formula & symmetry & functional & bulk modulus K [GPa] \\
\hline
LaYNi$_4$Ga$_2$ & P$\bar{6}$m2 & DFT-HSE06 & 94 \\
Ta$_5$Nb$_3$ & P4/mmm & SevenNet-l3i5 (machine-learned potential) & 191 \\